Compound	Case	Theory	Remark	per-cell infrared absorption intensity summed over x and y in the surface plane [km/mol]
SiO2 (amorphous, surface OH: 4.1 nm⁻²)	band of the Hf-Cl stretch of Cl bonded to Hf (one mode per cell) at the reacting site before the step (O)2HfCl2* + H2O → (O)2HfCl(OH)* + HCl (earlier: HfCl4 binds at O-H and loses Cl as HCl, then the grafted group loses Cl as HCl to another O-H), 1.5 nm² supercell	DFT-PBEsol	not checked against measurements; one small patch, and a learned potential made the glass; less sure, as it couples to atoms that were held; rough, from few k-points	8.1